Simulation summary

low-cristobalite SiO$_2$ (101) facet terminated by single silanols at 4.9/nm², C atom (in C6H15O6Si; bonded to 2 H, O and C; one of 2 alike) of the adsorbed product of the step O-Si(OEt)3* + O3 → O-Si(OEt)2(OCHMe-OOOH)* (earlier: Si(OEt)4 binds at O-H and loses OEt as EtOH), adsorbed at a surface density of 0.61 × 10¹⁴ per cm² by r2SCAN on r2SCAN+rVV10 geometries (remark: the product may have lower forms) → atoms-in-molecules (AIM) charge on C in the ground state 0.50 e, Q$_{Bader}$ of C (final state, incl. core-hole charge) -0.58 e, screening electrons gained by the adsorbate with the core hole (Bader count, which overstates charge transfer) 0.08, peak-to-peak variation of the initial-state carbon 1s shift among like atoms 0.20 eV